formula, method, remark, E_m(Ti_Al–V_Al) along [1-10] [eV], E_m(Ti_Al–V_Al) along [11-2] [eV]
Ti diffusion along the Σ3 (111)[1-10] symmetric tilt grain boundary in fcc Al, RPBE, the same calculation in r2SCAN missed its lab check, 1.50, 1.50